formula	space group	case	functional	remark	result
(100)-oriented ordered Ge<sub>0.5</sub>Si<sub>0.5</sub>O<sub>2</sub> surface	P-42<sub>1</sub>m	t<sub>film</sub> = 4.3 Å	HSE06@PBE	-	valence band maximum below the vacuum level 10.02 eV
gallium aluminum oxide (GaAlO<sub>3</sub>)	R-3	(0001) facet, t<sub>film</sub> = 13.3 Å	LDA	doubtful: it includes the strain energy of another functional's geometry	surface formation energy 1.31 J/m2